crystal; symmetry; system; theory; remark; result
GeHfO10W2; Pmm2, #25; biaxial ε_∥ = -3%, (001) plane; DFT (PBEsol); -; average in-plane stress (σ_xx + σ_yy)/2 (tensile > 0) -13.26 GPa
Bi2Pt8Te; P4/mmm, #123; -; DFT (PBE); doubtful: it includes the strain energy of another functional's geometry; E_f -0.02 eV/atom